Calculated properties

crystal; symmetry; system; functional; result
NiAsO4; I41md; -; r²SCAN+U and HSE06; static dielectric constant κ 21
Ba₃Rh₂O₉; R-3c, no. 167; -; HSE06; "optical dielectric constant 5.58; n 2.36; double refraction 0.203; electronic zero-frequency reflectivity R(0) 0.164; electronic polarizability 28.9 Å³ per formula unit"
HgGeSe; P3m1, no. 156; electrons in the conduction band; HSE06 + SOC; "maximum power factor divided by relaxation time at 600 K with a Seebeck coefficient magnitude of at least 100 μV/K 28 ×10¹⁰ W/(m K² s); maximum power factor divided by relaxation time at 900 K with a Seebeck coefficient magnitude of at least 100 μV/K 57 ×10¹⁰ W/(m K² s)"
CaBi₆O₄(PO₄)₄; P-1, no. 2; -; r²SCAN; "Fröhlich coupling constant α for electrons 5.28; polaron binding energy E_pol (electron) 283 meV; mean longitudinal optical phonon energy 49 meV"
Ba₂ZnTeO₆; Fm-3m, no. 225; -; r²SCAN; volume 14 Å³/atom
BiCu₂O₂(AsO₄); Pnma, no. 62; calculated at 300 K; r²SCAN; "median group velocity vg of the heat carriers in the most thermally resistive direction 1.6 km/s; median phonon lifetime (heat-carrying modes, minimum-κ direction) 15 ps"
Fe₂Co₃Ge; P-3m1, no. 164; -; r²SCAN; volume 12 Å³/atom
Na₂AgP₂O₇; C2/c, no. 15; -; r²SCAN; "rms atomic displacement of sodium per Cartesian direction at 0 K 0.065 Å; rms atomic displacement of silver per Cartesian direction at 0 K 0.042 Å; rms atomic displacement of phosphorus per Cartesian direction at 0 K 0.044 Å; rms atomic displacement of oxygen per Cartesian direction at 0 K 0.062 Å"